Calculated properties

- a-HfO2 with 6.7 OH per nm², modified by swapping OH for Cl at 5.0 per nm², recoil ejection of HfCl from the surface, 13.25 eV recoil of HfCl as a whole along the outward surface normal, 3 Hf-O and 2 Hf-Cl bonds to the surface, Hf 2.36 Å below the highest atom, 1.19 nm² cell, 0 K, single trajectory, departing fragment = kicked atoms plus any ligands still attached, minus any atoms that broke away: r2SCAN molecular dynamics (remark: may be off, as the trajectory didn't conserve energy well; a learned potential made the glass) magnetic moment within the departing fragment's atomic spheres at 14.8 fs 0.00 Bohr magnetons, magnetic moment within the departing fragment's atomic spheres at 32.8 fs 0.00 Bohr magnetons, magnetic moment within the departing fragment's atomic spheres at 52.3 fs 0.00 Bohr magnetons, magnetic moment within the departing fragment's atomic spheres at 79.23 fs 0.00 Bohr magnetons, magnetic moment within the departing fragment's atomic spheres at 115.23 fs 0.00 Bohr magnetons, magnetic moment within the departing fragment's atomic spheres at 154.23 fs 0.00 Bohr magnetons
- gaseous Si(O)Me, name: methyloxosilicon: binary-encounter-Bethe (BEB) theory on G0W0 levels//ωB97X-D3(BJ) (remark: not checked against measurements) electron-impact TICS at 70 eV 8.02 Å², electron-impact TICS at 100 eV 7.81 Å², electron-impact TICS at 200 eV 6.20 Å², electron-impact TICS at 500 eV 3.64 Å², electron-impact TICS at 1000 eV 2.20 Å²
- reaction Ru(Me-amd)2(CO)2* + O* → Ru(Me-amd)(CO)2* + CH3NC(CH3)(O)NCH3* on Ru(0001), Me-amd: N,N'-dimethylacetamidinate: rev-vdW-DF2 (remark: this method puts whole depositions too far uphill; a ligand is bound by another atom than usual) Δ_rE for separately adsorbed species 0.58 eV
- gaseous Hf(vinyl)Cl3, name: trichloro(vinyl)hafnium: binary-encounter-Bethe (BEB) theory on G0W0 levels//ωB97X-D3(BJ) (remark: not checked against measurements) electron-impact TICS at 12 eV 0.283 Å², electron-impact TICS at 15 eV 2.77 Å², electron-impact TICS at 20 eV 7.57 Å², electron-impact TICS at 30 eV 13.8 Å², electron-impact TICS at 50 eV 18.5 Å², electron-impact TICS at 70 eV 19.3 Å²
- monoclinic As2Se3 (No. 14), O at an interstitial site, using elemental reference phases for the atomic chemical potentials: hybrid DFT (HSE06) (remark: a lower state may be missing; the guest may have taken a host atom's site; not checked against measurements) ΔE_f(q = +2) with the Fermi energy at the VBM -1.18 eV
- zinc-blende Si0.5Ge0.5 (No. 216), Hg substitutional on Si, an ordered alloy, charge +1, spin 3/2, about Td symmetry, nucleus: Si with 4 Ge at 2.40 Å, 6.8 Å from the atom with the most spin, mean of 12 alike, the lower in isotropic coupling's size of 2 such: DD-PBE0 on HSE06 geometries (remark: the ground state is unsure; probably depends on the cell's size; sensitive to the k-mesh) spin-up minus spin-down electron count in the atom's Voronoi cell 0.004 electrons
- H_O in a-InGaO (In:Ga = 1:2), site-averaged (6 sites) with 1 In + 2 Ga in the surrounding shell: hybrid DFT (HSE06) (remark: a learned potential made the glass; not checked against measurements) lowest saddle-point energy relative to the metal-bound H state for a single hop to a hydroxyl, q = +1 1.18 eV
- hexagonal La2O3, interstitial O, overall spin moment 0 μB when the defect charge is 0, 1 μB when it is -1, metastable arrangement when it is -1: DFT (r2SCAN) (remark: one charge is never the lowest (negative U); depends on the cell's size; the host also self-traps holes; such energies were too low in their lab check) vertical emission energy for radiative capture of a hole by the defect in charge state -1 3.30 eV
- ordered Hf0.5Zr0.5O2 (No. 4), Rh substitutional on Zr, ordered alloy: G0W0@r2SCAN + r2SCAN relaxation energies (remark: less sure for a partly filled d or f shell; an unsure finite-size correction; the host's gap may be too narrow; not converged with the cell's size; not checked against measurements) (3-/5-) charge transition level above the VBM 5.00 eV
- tetragonal TiSrO3, Re substitutional on Ti, charge 0, spin 3/2, about C4h symmetry, nucleus: Ti with 6 O at 1.93 to 1.96 Å, 3.92 Å from the atom with the most spin, mean of 6 alike: hybrid DFT (HSE06) (remark: hardly checked against measurements for such a metal; much of the isotropic part may be the PAW potential's error; some of the distortion may be the host's own; the orbital term is left out, and may be large) isotropic part of the ⁴⁷Ti hyperfine tensor 1.17 MHz
- the aqueous equilibrium [Cu(C3H4N2)2(H2O)4]²⁺ + C3H4N2 ⇌ [Cu(C3H4N2)3(H2O)2]²⁺ + 2 H2O, ligand, in any protonation state: imidazole: ωB97M-V/SMD//B3LYP-D4 with no outer waters (remark: this method missed its lab check; the method's mean absolute error on like measurements is 9.3 log units) log10 of the complex formation constant at 25 °C 5.5, standard-state reaction Gibbs free energy (25 °C) -31.2 kJ mol⁻¹
- N-decorated Σ3 (112)[1-10] coherent twin boundary of bcc W, interstitial solute, 1.36×10¹⁴ atoms/cm²: PBEsol + Landauer transport (remark: the same calculation in r2SCAN missed its lab check on pure metals' clean boundaries; the functionals differ widely on the added resistance; may not be converged) added area-specific resistance vs. the undoped boundary 0.027 fΩ m², area-specific resistance 0.992 fΩ m², 1 − T̄ (T̄ = mean electron transmission probability) 47.7 %, Landauer G/A 0.4814 ×10¹⁵ S/m²
- BN (No. 216), complex of a C substitutional on B and a C substitutional on B, charge -1, spin 1/2, about C1 symmetry, nucleus: B with 4 N at 1.55 to 1.61 Å, 2.65 Å from the atom with the most spin: DD-PBE0 on HSE06 geometries (remark: this charge is never the stable one) ¹¹B isotropic HFCC 18.0 MHz, axial part b of the boron-11 hyperfine tensor (where A∥ = a + 2b) 1.95 MHz, spin-up minus spin-down electron count in the atom's Voronoi cell 0.016 electrons
- amorphous ternary oxide containing indium and zinc in a mole ratio of 1 to 5, O atom (bonded to 1 In and 3 Zn; 3.47 Å from the defect) at interstitial H (charge +1; as a hydroxyl; nearest metals Zn at 2.2 Å, Zn at 2.4 Å, Zn at 2.5 Å, Zn at 2.6 Å and Zn at 3.0 Å): HSE06 on r2SCAN geometries (remark: such values missed their lab check; a learned potential made the glass; includes a lasting rearrangement of the glass) C_Q(¹⁷O) 3.59 MHz
- amorphous mixed oxide of indium, gallium and zinc in the atomic proportions 3:1:1, Ga atom (bonded to 4 O; 2.89 Å from the defect) at an O vacancy with one H 2.9 Å away (charge -1; as H on metal; the missing O was bonded to 2 In, 1 Ga and 1 Zn; the metals nearest to the vacant site are In at 1.4 Å, Ga at 1.7 Å, In at 2.5 Å, Zn at 2.5 Å and In at 3.6 Å): DFT (r2SCAN) (remark: not checked against measurements; a learned potential made the glass; metals trap two of the electrons, and in HSE06 such forms are almost never as stable as charge +1; without the cell's charged background, about 0.2 eV higher per unit of positive charge; with the core hole its sign may differ) ΔE_B(Ga 1s, initial state) with respect to the pristine-film Ga average 0.22 eV, change in the atom's initial-state Ga 1s binding energy on introducing the defect 0.29 eV
- AlNi3 (No. 221), N at an interstitial site, most favorable position, N 6-fold coordinated by Ni: DFT (r2SCAN) (remark: run without spin, though r2SCAN would give the crystal moments; rough, from a coarse k-mesh) relaxation volume ΔV_rel 8.4 Å³